Calculated properties

Q: What does PBEsol give for monoclinic NaTlFe$_{2}$O$_{4}$ (C2)?
A: The computed band gap is 1.1 eV.

Q: What does r2SCAN+rVV10 give for monoclinic MnPd$_{2}$ (C2/m) (remark: not the ground state)?
A: The magnetic moment is 1.6 μB per atom.

Q: What does PET-OMat-S+D3(BJ) (machine-learned potential) give for Na2LiTaS4 (P-42m) (+1% uniaxial strain along [100])?
A: The lowest zone-center optical phonon frequency (negative if imaginary) is 27.74 cm-1.

Task: estimate the r2SCAN result for monoclinic AlVO$_{4}$ (C2/m) (remark: doubtful: two programs disagree under PBEsol).
Answer: hole effective mass (harmonic mean over directions) 3.508 m_0